DFT results

[r2SCAN+rVV10] a free-standing (111) film of 5 cation layers cut from non-polar orthorhombic (Pbcn) ZrO2, indexed on a 5.0 × 5.6 × 5.2 Å cell, with 4 H2O taken up on each face per 48 Å² cell (remark: not checked against measurements; the Pbcn crystal isn't quite a minimum): average bond length d_avg of surface O coordinated to 2 metal atoms = 1.99 Å, mean net Bader charge of surface O coordinated to 2 metal atoms = -1.27 e, average bond length d_avg of surface O coordinated to 3 metal atoms = 2.12 Å, mean net Bader charge of surface O coordinated to 3 metal atoms = -1.35 e, ⟨d_M–OH⟩ for 1-coordinate surface OH = 2.08 Å, average Bader charge of surface OH bonded to 1 cation = -0.68 e
[r2SCAN+rVV10] isolated slab with 3 metal-atom layers built from bulk P21/c Hf0.5Zr0.5O2 in the (-111) orientation, plane-by-plane Hf/Zr ordering, uncovered surfaces (remark: not checked against measurements): average bond length d_avg of surface O coordinated to 2 metal atoms = 1.98 Å, mean net Bader charge of surface O coordinated to 2 metal atoms = -1.21 e, average bond length d_avg of surface O coordinated to 3 metal atoms = 2.14 Å, mean net Bader charge of surface O coordinated to 3 metal atoms = -1.33 e, average bond length d_avg of surface O coordinated to 4 metal atoms = 2.19 Å, mean net Bader charge of surface O coordinated to 4 metal atoms = -1.36 e